Within PBE, a Co dopant on a Li site (CoLi) in ordered Li0.5Na0.5AgO (#15) (1/4 substitution) is found to have a substitution energy E_sub of 3.1 eV.